compound	symmetry	method	remark	enthalpy of mixing ΔH_mix from the Cm end members NiAg2Cu2Al5 and NiRu2Cu2Al5 [meV per atom]
NiAgRuCu2Al5	Cm	PET-OMat-S (machine-learned potential)	doubtful: the cell and its end members may not have kept one structure	-15.82